crystal & space group & system & functional & remark & result \\
\hline
Ag$_{4}$Cu & P4/nmm, #129 & (1 0 1)-oriented surface, d$_{slab}$ = 11.3 Å & GAM & - & density of states within about 0.2 eV of the Fermi energy 0.268 states/eV per atom \\
Hf4GeC2P & P-6m2 & (11-20) surface, 5.0 Å film & HSE06 hybrid DFT & - & density of states within about 0.2 eV of the Fermi energy 0.353 states/eV per atom \\
Ti$_{3}$CAsN & P-3m1, #164 & - & DFT (PBEsol) & - & density of states within about 0.4 eV of the Fermi energy 0.397 states/eV per atom \\
Co$_{2}$Cu$_{5}$ & I4/mmm, #139 & (1 0 1)-oriented surface, d$_{slab}$ = 10.0 Å & vdW-DF-cx & - & work function φ 4.25 eV \\
rock-salt scandium arsenide & - & (0 0 1)-oriented surface, d$_{slab}$ = 16.2 Å & HSE06 hybrid DFT & - & density of states within about 0.2 eV of the Fermi energy 0.055 states/eV per atom \\
Zr$_{3}$CP & Cmcm, #63 & (1 0 0)-oriented surface, d$_{slab}$ = 3.4 Å & r2SCAN meta-GGA & - & work function φ 3.07 eV \\
Cd$_{4}$SSe$_{2}$Te & I-42m, #121 & (1 0 0)-oriented surface, d$_{slab}$ = 9.2 Å & HISS & doubtful: the cell's symmetry or starting geometry may have kept it from a lower structure & calculated energy band gap 1.23 eV \\
NiCu$_{3}$Al$_{3}$ & R3m, #160 & (11-20)-oriented surface, d$_{slab}$ = 6.7 Å & HSE06 hybrid DFT & - & calculated energy band gap 0.00 eV \\
diniobium carbide (Nb$_{2}$C) & P-3m1, #164 & - & MS-PBEl & - & density of states within about 0.4 eV of the Fermi energy 0.447 states/eV per atom \\
Ir$_{2}$Co$_{2}$PbGeO$_{12}$ & P31m, #157 & - & DFT-LDA & - & total magnetic moment per atom 0.00 μ_B/atom \\
CoNiAs & P-62m, #189 & (10-10)-oriented surface, d$_{slab}$ = 10.4 Å & MACE-MPA-0 (machine-learned potential) & - & γ$_{surf}$ 1.28 J/m^2 \\
BaMg$_{2}$AuSi & I4mm, #107 & Cd$_\text{Au}$ defect, 1 out of 5 & rMS-RPBEl & - & density of states within about 0.4 eV of the Fermi energy 0.405 states/eV per atom \\